{"compound": "reaction TiCpCl3* + Si* → TiCpCl2* + SiCl* on Si-terminated TiSi(210) (axes b < c < a)", "method": "rev-vdW-DF2", "remark": "the saddle is only one stage's, and another may be higher; DFT didn't follow the whole path", "stretched Ti-Cl bond length in the TS geometry (bond breaking) [Å]": 2.98, "d(Cl–Si) at the transition state for the incipient bond [Å]": 2.25, "magnitude of the imaginary vibrational wavenumber at the saddle point, slab kept rigid [1/cm]": 46, "net adsorbate charge at the transition state from Bader analysis [e]": -0.60, "zero-point vibrational energy correction to the forward reaction barrier [eV]": 0.00}
{"compound": "reaction TiCpCl3* + Si* → TiCpCl2* + SiCl* on Si-terminated C54-TiSi2(111) precovered with 8.8 Si per nm²", "system": "cell cross-section 1.82 nm^2", "method": "rev-vdW-DF2", "remark": "the saddle has no imaginary mode on a rigid slab; the surface itself rearranges; the search may have missed a lower arrangement of the layer", "stretched Ti-Cl bond length in the TS geometry (bond breaking) [Å]": 2.56, "d(Cl–Si) at the transition state for the incipient bond [Å]": 2.33, "net adsorbate charge at the transition state from Bader analysis [e]": -0.33, "zero-point vibrational energy correction to the forward reaction barrier [eV]": -0.01}